Computed values

## gaseous GeCl3(hfac)⁻, doublet, anion of: trichloro(hexafluoroacetylacetonato)germane
ωB97X-D3(BJ) results
Hirshfeld α−β spin population on the hexafluoroacetylacetonato ligand: 0.97